{"formula": "tetragonal PtAl", "sg": "P4/mmm", "case": "on the lattice of PtFe", "xc": "DFT-LDA", "density of states within about 0.4 eV of the Fermi energy [states/eV per atom]": 0.258}
{"formula": "VMo3S8", "sg": "P-6m2", "xc": "DFT-LDA", "remark": "doubtful", "density of states within about 0.4 eV of the Fermi energy [states/eV per atom]": 0.211}
{"formula": "monoclinic Sc3NiSi3", "sg": "C2/m", "case": "-4.5% biaxial strain in the (001) plane", "xc": "BLYP", "density of states within about 0.4 eV of the Fermi energy [states/eV per atom]": 0.634, "ΔE vs. the undeformed cell [meV atom⁻¹]": 50.31, "mean biaxial stress (tension positive) [GPa]": -10.56}
{"formula": "cubic AuInGa4Se8", "sg": "F-43m", "xc": "revPBE", "density of states within about 0.4 eV of the Fermi energy [states/eV per atom]": 0.064}